Simulation summary

Task: estimate the hybrid DFT (HSE06) result for KYCoBr6 in C2.
Answer: computed band gap 4.0 eV

Q: What does DFT (r2SCAN) give for BaZnAsO in P-3m1?
A: The elastic constant (C11) is 106 GPa, the elastic constant (C12) is 55.3 GPa, the elastic constant (C13) is 36.4 GPa, the elastic constant (C33) is 113 GPa, the elastic constant (C44) is 27.3 GPa and the elastic constant (C14) is -6.0 GPa.

Q: What does DFT (r2SCAN) give for NbW6Mo5 in Immm?
A: The resistivity times mean free path along worst axis is 11.1 ×10⁻¹⁶ Ω m².

Task: estimate the DFT (r2SCAN) result for Ca5Sr2Ba in Pbam, no. 55.
Answer: magnetisation 0.002 T and spin polarisation at Fermi level 2 %

Q: What does DFT (r2SCAN) give for NbTi2B4 in Immm, no. 71?
A: The shear modulus is 225 GPa, the Young's modulus is 519 GPa, the Poisson ratio is 0.15, the density is 5.54 g/cm³, the hydrostatic bulk modulus is 249 GPa and the universal anisotropy index is 0.12.

Q: What does r2SCAN+rVV10 shifted to the HSE06 gap give for BiMg2Rb2As in P4mm, no. 99?
A: The refractive index at long wavelengths is 2.75, the electronic permittivity is 7.54, the refractive index at 589 nm is 3.19, the birefringence at long wavelengths is 0.085, the birefringence at 589 nm is 0.078 and the onset of direct absorption at 1 per μm is 1.30 eV.

Task: estimate the r2SCAN+U result for NaBiNiO4 in Imma.
Answer: sizes of spin moments (with spin-orbit coupling, Ni) 1.70 μB

Task: estimate the DFT (r2SCAN) result for Ba4Y2Cu5PdO14 in Fmmm.
Answer: net moment 0.0 μB/atom

Q: What does DFT (r2SCAN) give for PdCo2Zr3 in P4/mmm, no. 123?
A: The net moment is 0.0 μB/atom.

Q: What does r2SCAN shifted to the HSE06 gap give for ScCuSrS3 in Cmcm, no. 63?
A: The refractive index at long wavelengths is 2.54, the electronic permittivity is 6.44, the refractive index at 589 nm is 2.76, the birefringence at long wavelengths is 0.139, the birefringence at 589 nm is 0.192 and the onset of direct absorption at 1 per μm is 2.54 eV.

Q: What does r2SCAN+rVV10 give for Li2La2Sb2S in I4/mmm?
A: The energy of formation is -1.4 eV/atom.

Q: What does DFT (r2SCAN) give for Al8Fe4Th in I4/mmm, no. 139?
A: The colour CIELAB (L*) is 79, the colour CIELAB (a*) is 1, the colour CIELAB (b*) is 1 and the colour CIELAB (C*) is 1.

Q: What does DFT (r2SCAN) give for YSc2CBi in P4/mmm, no. 123?
A: The states at Fermi level with spin-orbit coupling is 0.66 per eV per atom.

Task: estimate the r2SCAN+rVV10 result for Bi2WY6 in P-62m, no. 189.
Answer: sizes of spin moments (with spin-orbit coupling, W) 0.44 μB and net spin moment (with spin-orbit coupling) 0.70 μB per formula unit

Q: What does DFT (r2SCAN) give for Al3CuPd12 in P4/mmm, no. 123?
A: The computed band gap is 0.0 eV.

Task: estimate the r2SCAN+rVV10 result for C19H13ClN2O2 in P-1, no. 2.
Answer: field gradient Vzz (Cl) 33.7 ×10²¹ V/m², field gradient's asymmetry (Cl) 0.10, quadrupole coupling size (Cl) 66.7 MHz and highest NQR line (Cl) 33.4 MHz